Simulation summary

WSi2 (I4/mmm), platinum impurity atoms dissolved, rich conditions defined by equilibrium with the elemental solids or by vacancy formation energies falling to zero, other intermetallic or compound phases disregarded; optB86b-vdW on r2SCAN geometries (remark: not checked against measurements; may not be converged with the cell's size; this route is in doubt); activation energy for interstitial diffusion at equilibrium under W-rich conditions, referenced to the most stable site: 6.07 eV; activation energy for interstitial diffusion at equilibrium under Si-rich conditions, referenced to the most stable site: 6.44 eV